Computed values

monoclinic HfO₂ (P2₁/c), fluorine–lutetium defect pair (F_O–Lu_Hf), charge +1, spin 1/2, on the O site with 3 Hf at a mean 2.08 Å, about C1 symmetry, nucleus: O with 2 Hf at 2.13 to 2.15 Å and 1 Lu at 2.38 Å, with the most spin
functional: r2SCAN on HSE06 geometries
remark: in a test radical the isotropic part was over 25% off the all-electron value
isotropic hyperfine interaction with the oxygen-17 nucleus: -75.7 MHz
anisotropic ¹⁷O hyperfine coupling constant b (A∥ = a + 2b): -93.0 MHz

alpha-MoO3 (Pnma), B on Mo's site, in the growth that favours it most, with chemical potentials relative to the elements of -4.79 eV for B and -4.98 eV for Mo
functional: r2SCAN+rVV10 with HSE06 band edges
remark: not checked against measurements
E_form at the VBM (q = +2): 1.47 eV
E_form at the VBM (q = +1): 2.10 eV
E_form at the VBM (q = 0): 4.09 eV
E_form at the VBM (q = -1): 6.55 eV
E_form at the VBM (q = -2): 9.93 eV
E_form at the VBM (q = -3): 11.65 eV

OH-terminated α-cristobalite SiO₂(101) with 4.9 single Si-OH groups per nm², those unreacted O-H bonds that were held in place (2 per cell) around the step O-H* + Si(nPr)(OMe)3 → O-Si(nPr)(OMe)2* + MeOH, cell area 1.6 nm²
functional: finite-field PBEsol
remark: not checked against measurements; the product may have lower forms; each bond is taken as a local mode
integrated molar absorption coefficient summed over their IR stretching bands (after the step, field normal to the surface): 11 km/mol

hydroxylated hexagonal La₂O₃(0001) with a surface OH concentration of 10.0 × 10¹⁴ cm⁻², In atom (in C2H6In; bonded to 2 C, and to 2 O of the surface) of the adsorbed product of the step O-H* + InMe3 → O-InMe2* + CH4, 0.83 nm⁻² coverage
functional: r2SCAN on r2SCAN+rVV10 geometries
remark: one of several forms of this termination; the surface is metastable, as it has a lower form; the product may have lower forms; a little less sure, as it converged slowly
q_Bader(In) with the core hole (hole charge included): 1.82 e
increase in the adsorbate's Bader electron population with the core hole (an overestimate of the charge transfer): 0.27

ScAl (Pm-3m), antimony diffusing by the vacancy mechanism, on the Al sublattice, in a pair with one Al vacancy
functional: r2SCAN
Bader charge on Sb in the most stable configuration: -1.86 e
m_Sb, lowest-energy state: 0 μ_B
defect relaxation volume in the ground state: 4.5 Å3
shortest Sb-Sc distance in the lowest-energy state: 2.91 angstrom
shortest Sb-Al distance in the lowest-energy state: 3.46 angstrom

diamond(100)-(2×1), with one H on each dimer atom, after replacing 1.0 H per nm² by Br, removal of one surface atom as CBr(g), 1.01 nm² cell
functional: r2SCAN+rVV10
remark: not checked against measurements; an upper bound
energy cost of removal at the easiest site found, with any ligands abstracted from the surface: 9.39 eV

luzonite Ga3AlAs4 (P-43m), Cu on Al's site, an ordered alloy
functional: HSE06
remark: this method missed its lab check on levels
zero-phonon transition energy for electron capture by the q = -1 defect: 0.95 eV
reorganisation energy λ for electron capture by a centre of charge -1: 0.17 eV
mean phonon energy Eph for capture of an electron by the -1 charge state: 21 meV
S (Huang–Rhys, lower bound) for e⁻ capture at q = -1: 8.0
classical nonradiative multiphonon (NMP) barrier for electron capture in charge state -1: 0.93 eV
emission peak energy for radiative electron capture in charge state -1: 0.78 eV

Cu(CH3C(CH2)CH3) adsorbed on Al/Cu-terminated η2-CuAl(001) (axes b < c < a)
functional: optB88-vdW//rev-vdW-DF2
remark: the same calculation in rev-vdW-DF2 missed its lab check
energy of formation from Cu(s), CH₄(g) and H₂(g): 2.71 eV

gaseous Sn3(Me)6S3 in the saturated vapor over solid Sn3(Me)6S3, molecular crystal, space group P43212, 4 formula units per primitive cell
functional: rev-vdW-DF2
remark: this method missed its lab check on differences between like compounds; melting and decomposition are ignored; this method overstates metal-organics' vapor pressures, on average over tenfold; this functional's sublimation energies depend on the pseudopotentials
mole fraction at T(P_vap = 1 Torr): 1

CaMgSi₂O₆ (amorphous), reaction Ca-O + NH3 → Ca-NH2 + H-O of one molecule with one Ca-O bond, avg. over 3 typical bond sites
functional: r2SCAN+rVV10
remark: this method missed its lab check on reaction energies; a learned potential made the glass; the search is unsure in glasses with a metal; many such bonds gave no path; at some sites the attacked bond doesn't fully break; at some sites it includes a lasting rearrangement of the glass
energy of the product minus that of the free molecule plus the empty glass: 1.53 eV

Ag/Al(111) (single adatom, 3% biaxial compression)
functional: RPBE
remark: not checked against measurements
adatom migration barrier for hopping in the most favourable direction: 0.061 eV

reaction Ni(iPr-dad)2(g) + Al(CH3)3(g) + 3/2 H2(g) → NiAl(s) + 2 iPr-dad(g) + 3 CH4(g), iPr-dad: 1,4-diisopropyl-1,4-diazabutadiene
functional: optB88-vdW//rev-vdW-DF2
remark: this method missed its lab check, putting depositions too far uphill
reaction energy without zero-point or thermal corrections: -2.18 eV
reaction free energy at 200 °C with each gas at 1 bar: -3.07 eV
reaction free energy at 300 °C with each gas at 1 bar: -3.29 eV
reaction free energy at 400 °C with each gas at 1 bar: -3.50 eV